DFT-r2SCAN predicts that a (001) slab of CoI$_{2}$O$_{6}$ (space group P2$_{1}$, #4) (9.3 Å thick film) has a valence band maximum below the vacuum level of 5.11 eV. HSE12 gives the (100) surface of AgHg2BSe4 (space group I-4) (14.4 Å film) a valence band maximum below the vacuum level of 6.15 eV. DFT (LDA) predicts that a sheet of Mg$_{3}$Sn$_{5}$O$_{8}$ (space group Cmm2, #35) (1L nanosheet) (remark: doubtful) has a valence band maximum below the vacuum level of 4.90 eV. TM gives the (10-10) surface of FrKI2 (space group R-3m) (9.0 Å film) a valence band maximum below the vacuum level of 5.06 eV. DFT-r2SCAN predicts that a (001) film of CaSn$_{2}$Te$_{3}$ (approximately 13 Å thick, {110} in cubic notation) has a valence band maximum below the vacuum level of 4.82 eV. DFT (LDA) predicts that a (010) slab of MgHg$_{4}$SeTe$_{4}$ (space group Imm2, #44) (4.6 Å thick film) has a valence band maximum below the vacuum level of 5.44 eV. DFT-r2SCAN predicts that the (100) surface of BaCoTe2O8 (space group C2/m) (4.2 Å film) has a valence band maximum below the vacuum level of 6.43 eV. HISS+SOC gives a (001) slab of monazite-type lead selenate (7.0 Å thick film) a valence band maximum below the vacuum level of 9.04 eV. DFT-PBEsol gives a (010) slab of KCaBrI$_{2}$ (space group P2$_{1}$/m, #11) (9.2 Å thick film) a valence band maximum below the vacuum level of 6.09 eV. DFT (LDA) predicts that a sheet of ZrSn$_{2}$S$_{4}$Se$_{2}$ (space group C2/m, #12) (2L) has a valence band maximum below the vacuum level of 6.45 eV. DFT-PBEsol predicts that a (11$\bar{2}$0) slab of FrOsF$_{6}$ (space group R$\bar{3}$, #148) (12.1 Å thick film) has a valence band maximum below the vacuum level of 6.56 eV. LAK gives a (110) slab of chalcopyrite lithium aluminum telluride (6.7 Å thick film) a valence band maximum below the vacuum level of 5.80 eV.